Simulation summary

MACE-MPA-0 (machine-learned potential) gives tetragonal Li5CoSeO2 [P4/mmm, tetragonal] (remark: without LO-TO splitting) a highest Γ-point phonon frequency of 583 cm-1.